Simulation summary

crystal, symmetry, theory, result
C₁₂H₁₂O₂S, No. 1, r2SCAN+rVV10, electron effective mass m* 6.30 m0
In8GaSn6, R-3, DFT-r2SCAN, Drude plasma frequency 4.73 eV; rms band velocity at the Fermi level 7.68 ×10⁵ m/s; ρ0λ product 18.0 ×10⁻¹⁶ Ω m²; minimum plasma frequency 4.33 eV; max. plasma freq. 5.45 eV; resistivity × MFP along the best axis 13.8 ×10⁻¹⁶ Ω m²